DFT results

Q: What does HSE06 give for monoclinic Ba₂SnSe₂S₂ (P2₁/m, #11)?
A: The formation energy per atom is -1.54 eV/atom.